DFT results

Pt₂Cr (No. 139) by OFR2 → largest site-resolved magnetic moment 2.35 Bohr magnetons, magnetisation μ_0M 0.00 T, Fermi-level spin polarization magnitude 0.00 %, min(E_non-FM) − E_FM -382 meV per magnetic atom
Al₃Ga₂O₈ (No. 12) by DFT (PBEsol) → largest site-resolved magnetic moment 0.16 Bohr magnetons, magnetisation μ_0M 0.09 T, Fermi-level spin polarization magnitude 96 %, min(E_non-FM) − E_FM 6 meV per magnetic atom
CaVSi2O6 (C2/c) by r2SCANh → largest site-resolved magnetic moment 2.22 Bohr magnetons, magnetisation μ_0M 0.00 T, min(E_non-FM) − E_FM -77 meV per magnetic atom
Y16Mo15SbO48 (P-1) by r2SCAN+U → largest site-resolved magnetic moment 1.69 Bohr magnetons, magnetisation μ_0M 0.03 T, min(E_non-FM) − E_FM -55 meV per magnetic atom
Al₃PtTi₂ (No. 65) by r2SCAN meta-GGA → largest site-resolved magnetic moment 0.44 Bohr magnetons, magnetisation μ_0M 0.00 T, Fermi-level spin polarization magnitude 0.00 %, min(E_non-FM) − E_FM -15 meV per magnetic atom
Mo₂FeAgO₈ (No. 13) by r2SCAN+rVV10 → largest site-resolved magnetic moment 3.79 Bohr magnetons, magnetisation μ_0M 0.00 T, min(E_non-FM) − E_FM -8 meV per magnetic atom
GdKRb₂I₆ (No. 5) by r2SCAN+rVV10 (remark: the magnetic order is undecided) → largest site-resolved magnetic moment 7.00 Bohr magnetons, magnetisation μ_0M 0.17 T, min(E_non-FM) − E_FM 0.0 meV per magnetic atom
Co₇Mo₆ mu phase by r2SCAN meta-GGA (remark: the magnetic order is undecided) → largest site-resolved magnetic moment 1.91 Bohr magnetons, magnetisation μ_0M 0.81 T, Fermi-level spin polarization magnitude 13 %, min(E_non-FM) − E_FM 3 meV per magnetic atom
Bi2NiO6 (P42/mnm) by r2SCAN+U → largest site-resolved magnetic moment 1.69 Bohr magnetons, magnetisation μ_0M 0.00 T, min(E_non-FM) − E_FM -12 meV per magnetic atom
NbNi4Rh (Cm) by r2SCAN meta-GGA (remark: the magnetic order is undecided) → largest site-resolved magnetic moment 0.58 Bohr magnetons, magnetisation μ_0M 0.23 T, Fermi-level spin polarization magnitude 50 %, min(E_non-FM) − E_FM 4 meV per magnetic atom
Co₅Fe₄ (No. 139) by r2SCAN meta-GGA → largest site-resolved magnetic moment 3.08 Bohr magnetons, magnetisation μ_0M 2.38 T, Fermi-level spin polarization magnitude 19 %, min(E_non-FM) − E_FM 71 meV per magnetic atom
TiCu2 (Cmcm) by r2SCAN meta-GGA → largest site-resolved magnetic moment 0.58 Bohr magnetons, magnetisation μ_0M 0.00 T, Fermi-level spin polarization magnitude 0.00 %, min(E_non-FM) − E_FM -12 meV per magnetic atom
Pd₇Rh (No. 166) by r2SCAN meta-GGA → largest site-resolved magnetic moment 1.30 Bohr magnetons, magnetisation μ_0M 0.42 T, Fermi-level spin polarization magnitude 58 %, min(E_non-FM) − E_FM 27 meV per magnetic atom
In₃IrSc₄ (No. 123) by r2SCAN+rVV10 (remark: the magnetic order is undecided) → largest site-resolved magnetic moment 0.40 Bohr magnetons, magnetisation μ_0M 0.07 T, Fermi-level spin polarization magnitude 25 %, min(E_non-FM) − E_FM -1 meV per magnetic atom
Fe₅B₆ (No. 65) by r2SCAN meta-GGA → largest site-resolved magnetic moment 1.90 Bohr magnetons, magnetisation μ_0M 1.22 T, Fermi-level spin polarization magnitude 44 %, min(E_non-FM) − E_FM 7 meV per magnetic atom
Ru₂ULa₂ (No. 15) by r2SCAN meta-GGA → largest site-resolved magnetic moment 0.95 Bohr magnetons, magnetisation μ_0M 0.00 T, Fermi-level spin polarization magnitude 0.00 %, min(E_non-FM) − E_FM -10 meV per magnetic atom
ordered YMg₀.₇₅Zn₀.₂₅ (No. 123) by r2SCAN meta-GGA (remark: the magnetic order is undecided) → largest site-resolved magnetic moment 0.12 Bohr magnetons, magnetisation μ_0M 0.02 T, Fermi-level spin polarization magnitude 5 %
FeDy₂SbO₇ (No. 74) by r2SCAN+U (remark: 4f moments left out) → largest site-resolved magnetic moment 4.02 Bohr magnetons, magnetisation μ_0M 0.00 T, min(E_non-FM) − E_FM -59 meV per magnetic atom
Sr24W7AsO48 (P-1) by r2SCANh (remark: the magnetic order is undecided) → largest site-resolved magnetic moment 0.24 Bohr magnetons, magnetisation μ_0M 0.01 T
Ni₃₁FeMo₁₆ (No. 42) by DFT (PBEsol) (remark: the magnetic order is undecided) → largest site-resolved magnetic moment 0.97 Bohr magnetons, magnetisation μ_0M 0.02 T, Fermi-level spin polarization magnitude 2 %, min(E_non-FM) − E_FM 1 meV per magnetic atom
AlCo₈ (No. 139) by r2SCAN meta-GGA → largest site-resolved magnetic moment 1.84 Bohr magnetons, magnetisation μ_0M 1.61 T, Fermi-level spin polarization magnitude 50 %, min(E_non-FM) − E_FM 191 meV per magnetic atom
WSm₃O₇ (No. 20) by r2SCAN meta-GGA (remark: 4f moments left out; the magnetic order is undecided) → largest site-resolved magnetic moment 0.41 Bohr magnetons, magnetisation μ_0M 0.08 T
Hf6Co23 (Fm-3m) by r2SCAN meta-GGA → largest site-resolved magnetic moment 2.15 Bohr magnetons, magnetisation μ_0M 1.05 T, Fermi-level spin polarization magnitude 29 %, min(E_non-FM) − E_FM 53 meV per magnetic atom [measured: saturation moment per atom 0.523 μB (Th6Mn23 type)]
epsilon-iron monosilicide by r2SCAN meta-GGA (remark: the magnetic order is undecided) → largest site-resolved magnetic moment 1.50 Bohr magnetons, magnetisation μ_0M 0.00 T, Fermi-level spin polarization magnitude 0.00 %, min(E_non-FM) − E_FM -3 meV per magnetic atom [measured: FeSi (phase not stated): saturation moment per atom 0.1 μB (5 K, disordered alloy, per Fe atom, magnetisation measurements)]
manganese diphosphide (No. 58) by r2SCAN meta-GGA → largest site-resolved magnetic moment 1.68 Bohr magnetons, magnetisation μ_0M 0.00 T, Fermi-level spin polarization magnitude 0.00 %, min(E_non-FM) − E_FM -48 meV per magnetic atom
Zr₂NaCl₆F₂ (No. 71) by r2SCAN+rVV10 → largest site-resolved magnetic moment 0.17 Bohr magnetons, magnetisation μ_0M 0.00 T, min(E_non-FM) − E_FM -1 meV per magnetic atom
MoCr₇Cs₂₄O₂₈ (No. 1) by r2SCAN+U → largest site-resolved magnetic moment 1.47 Bohr magnetons, magnetisation μ_0M 0.00 T, min(E_non-FM) − E_FM -37 meV per magnetic atom
Zr₂Y₃N₄ (No. 164) by r2SCAN+D4 → largest site-resolved magnetic moment 0.12 Bohr magnetons, magnetisation μ_0M 0.00 T, Fermi-level spin polarization magnitude 0.00 %
AgBrF5 (P-1) by r2SCAN+D4 → largest site-resolved magnetic moment 0.41 Bohr magnetons, magnetisation μ_0M 0.00 T, min(E_non-FM) − E_FM -45 meV per magnetic atom
Ni₂₃Co₈Li (No. 123) by r2SCAN meta-GGA → largest site-resolved magnetic moment 2.08 Bohr magnetons, magnetisation μ_0M 1.11 T, Fermi-level spin polarization magnitude 77 %, min(E_non-FM) − E_FM 67 meV per magnetic atom
NiLi₂OF₂ (No. 129) by r2SCAN+rVV10 → largest site-resolved magnetic moment 1.58 Bohr magnetons, magnetisation μ_0M 0.00 T, min(E_non-FM) − E_FM -124 meV per magnetic atom
Ac2ZnIn (Fm-3m) by r2SCAN meta-GGA (remark: the magnetic order is undecided) → largest site-resolved magnetic moment 0.07 Bohr magnetons, magnetisation μ_0M 0.04 T, Fermi-level spin polarization magnitude 1 %, min(E_non-FM) − E_FM 0.0 meV per magnetic atom